First-principles data

- H₂BrI [Cm]: r²SCAN+SOC valence spin splitting 0.00 meV, valence spin splitting coefficient α 0.08 eV Å, conduction spin splitting 5 meV, conduction spin splitting coefficient α 0.16 eV Å
- Pb₃CsBr₇ [C2/m]: r²SCAN+SOC valence spin splitting 0.00 meV, valence spin splitting coefficient α 0.00 eV Å, conduction spin splitting 0.00 meV, conduction spin splitting coefficient α 0.00 eV Å
- W₂AcRbO₈ [C2/m]: r²SCAN+SOC valence spin splitting 0.00 meV, valence spin splitting coefficient α 0.00 eV Å, conduction spin splitting 0.00 meV, conduction spin splitting coefficient α 0.00 eV Å
- C₁₁H₁₂Cl₃N₂O₂PS [P1̄]: r²SCAN+SOC valence spin splitting 0.00 meV, valence spin splitting coefficient α 0.00 eV Å, conduction spin splitting 0.00 meV, conduction spin splitting coefficient α 0.00 eV Å
- C₁₃H₉AuCl₃N [P1̄]: r²SCAN+SOC valence spin splitting 0.00 meV, valence spin splitting coefficient α 0.00 eV Å, conduction spin splitting 0.00 meV, conduction spin splitting coefficient α 0.00 eV Å
- Ba2V2O7 [P-1]: r²SCAN+SOC valence spin splitting 0.00 meV, valence spin splitting coefficient α 0.00 eV Å, conduction spin splitting 0.00 meV, conduction spin splitting coefficient α 0.00 eV Å
- BiAu₂Na₄As [Amm2]: r²SCAN+SOC valence spin splitting 18 meV, conduction spin splitting 18 meV, conduction spin splitting coefficient α 0.31 eV Å
- SrAg2Se2 [I4/mmm]: r²SCAN+SOC valence spin splitting 0.00 meV, valence spin splitting coefficient α 0.00 eV Å, conduction spin splitting 0.00 meV, conduction spin splitting coefficient α 0.00 eV Å
- TaCa₂N₃ [Cmc2₁]: r²SCAN+SOC valence spin splitting 6 meV, conduction spin splitting 150 meV
- alpha-trizinc diphosphate: r²SCAN+SOC valence spin splitting 0.00 meV, valence spin splitting coefficient α 0.00 eV Å, conduction spin splitting 0.00 meV, conduction spin splitting coefficient α 0.00 eV Å
- Ti₃MgLa₂Sr₂O₁₂ [P1]: r²SCAN+SOC valence spin splitting 0.00 meV, conduction spin splitting 0.00 meV
- Ba(NO₂)₂·H₂O [P6₅]: r²SCAN+SOC valence spin splitting 6 meV, conduction spin splitting 0.00 meV
- ZrSrTl₂Se₄ [P2/m]: r²SCAN+SOC valence spin splitting 0.00 meV, valence spin splitting coefficient α 0.00 eV Å, conduction spin splitting 0.00 meV, conduction spin splitting coefficient α 0.00 eV Å
- C₁₉H₁₁NO₂RuS [P1̄]: r²SCAN+SOC valence spin splitting 0.00 meV, valence spin splitting coefficient α 0.00 eV Å, conduction spin splitting 0.00 meV, conduction spin splitting coefficient α 0.00 eV Å
- Bi₂CaS₄ [Pnma]: r²SCAN+SOC valence spin splitting 0.00 meV, valence spin splitting coefficient α 0.00 eV Å, conduction spin splitting 0.00 meV, conduction spin splitting coefficient α 0.00 eV Å
- ZnNaCsH₄ [P2₁/m]: r²SCAN+SOC valence spin splitting 0.00 meV, valence spin splitting coefficient α 0.00 eV Å, conduction spin splitting 0.00 meV, conduction spin splitting coefficient α 0.00 eV Å
- Pb4P6N12S [I-43m]: r²SCAN+SOC valence spin splitting 0.00 meV, conduction spin splitting 3 meV
- K6U5V2O23 [P21/c]: r²SCAN+SOC valence spin splitting 0.00 meV, valence spin splitting coefficient α 0.00 eV Å, conduction spin splitting 0.00 meV, conduction spin splitting coefficient α 0.00 eV Å
- C₆H₁₈I₆N₂Pb [P2₁/c]: r²SCAN+SOC valence spin splitting 0.00 meV, valence spin splitting coefficient α 0.00 eV Å, conduction spin splitting 0.00 meV, conduction spin splitting coefficient α 0.00 eV Å
- NbCs₅S₄Br₂ [Amm2]: r²SCAN+SOC valence spin splitting 3 meV, conduction spin splitting 0.00 meV
- C₉H₈N₂S [P4₃]: r²SCAN+SOC valence spin splitting 1 meV, conduction spin splitting 0.00 meV
- Mg2SnF6 [P-31m]: r²SCAN+SOC valence spin splitting 0.00 meV, valence spin splitting coefficient α 0.00 eV Å, conduction spin splitting 0.00 meV, conduction spin splitting coefficient α 0.00 eV Å
- C12H8F3N3O [P-1]: r²SCAN+SOC valence spin splitting 0.00 meV, valence spin splitting coefficient α 0.00 eV Å, conduction spin splitting 0.00 meV, conduction spin splitting coefficient α 0.00 eV Å
- InSeBr [C2/m]: r²SCAN+SOC valence spin splitting 0.00 meV, valence spin splitting coefficient α 0.00 eV Å, conduction spin splitting 0.00 meV, conduction spin splitting coefficient α 0.00 eV Å
- C₄H₆N₈O₈ [P2₁]: r²SCAN+SOC valence spin splitting 0.00 meV, conduction spin splitting 0.00 meV
- BiFrF₆ [R3̄]: r²SCAN+SOC valence spin splitting 0.00 meV, valence spin splitting coefficient α 0.00 eV Å, conduction spin splitting 0.00 meV, conduction spin splitting coefficient α 0.00 eV Å
- strontium molybdate(VI) [C2/m]: r²SCAN+SOC valence spin splitting 0.00 meV, valence spin splitting coefficient α 0.00 eV Å, conduction spin splitting 0.00 meV, conduction spin splitting coefficient α 0.00 eV Å
- Ba2Sr3Nb10O30 [P1]: r²SCAN+SOC valence spin splitting 0.00 meV, conduction spin splitting 3 meV
- Y2Ti2O5Se2 [I4/mmm]: r²SCAN+SOC valence spin splitting 0.00 meV, valence spin splitting coefficient α 0.00 eV Å, conduction spin splitting 0.00 meV, conduction spin splitting coefficient α 0.00 eV Å
- Ga₃LaCaOS₆ [P2₁]: r²SCAN+SOC valence spin splitting 0.00 meV, valence spin splitting coefficient α 0.06 eV Å, conduction spin splitting 0.00 meV
- C₁₅H₈F₂O [Pmn2₁]: r²SCAN+SOC valence spin splitting 0.00 meV, conduction spin splitting 0.00 meV
- Na₂RbCsS₂ [P4mm]: r²SCAN+SOC valence spin splitting 0.00 meV, conduction spin splitting 0.00 meV